First-principles data

LAK on r²SCAN geometries run on amorphous InGaZnO4 (cooled at 3 K/ps), O atom (bonded to 1 In, 2 Ga and 1 Zn; 2.49 Å from the defect) at an O vacancy (charge +2; the missing O was bonded to 3 In and 1 Zn; nearest metals In at 2.2 Å, In at 2.3 Å, In at 2.6 Å, Zn at 2.7 Å and Ga at 3.1 Å) (remark: such values missed their lab check; a learned potential made the glass) finished: electric quadrupole coupling constant C_Q of the O-17 nucleus = -1.42 MHz